An N atom (bonded to 2 C and Zr, and to Si of the surface; one of 3 alike) of intact adsorbed Zr(NEtMe)4 on bare β-Si3N4(0001) (coverage 0.67 per nm²) was studied in HSE06 ΔSCF on r²SCAN+rVV10 geometries (remark: its lab check passed, but had no case like this; the surface is metastable, as it has a lower form; partly dissociated, with a bond stretched by over 18%), where its N 1s core ionization energy (relative to the vacuum level of the surface with no adsorbate, calibrated using one experimental peak) equals 404.58 eV and its N 1s core-level shift with respect to the substrate line equals 1.92 eV.